Computed values

Calculations on BeZn3S2Se2 (Amm2) with MGGAC yield a directional harmonic mean hole mass ⟨1/mh*⟩⁻¹ of 0.460 m_0. With r2SCAN meta-GGA, we obtain for Na2ScO6Cl (R-3) (remark: doubtful) a directional harmonic mean hole mass ⟨1/mh*⟩⁻¹ of 2.814 m_0. Calculations on CsRb₄I₅ (Immm) with TASK yield a directional harmonic mean hole mass ⟨1/mh*⟩⁻¹ of 1.737 m_0. With r2SCAN meta-GGA, we obtain for Al₂AsSb (Pmn2₁) a directional harmonic mean hole mass ⟨1/mh*⟩⁻¹ of 0.262 m_0. Calculations on CsRbTlInO₄ (P2/m) with r2SCAN meta-GGA (remark: doubtful) yield a directional harmonic mean hole mass ⟨1/mh*⟩⁻¹ of 1.282 m_0. With AM05+U, we obtain for cadmium metaniobate (CdNb₂O₆) (C2/m) a directional harmonic mean hole mass ⟨1/mh*⟩⁻¹ of 1.211 m_0. Calculations on CaHfSe3 (P-1) with AM05 yield a directional harmonic mean hole mass ⟨1/mh*⟩⁻¹ of 0.328 m_0. With DFT (PBEsol), we obtain for Na₂AgAsO₄ (I-4) a directional harmonic mean hole mass ⟨1/mh*⟩⁻¹ of 2.372 m_0.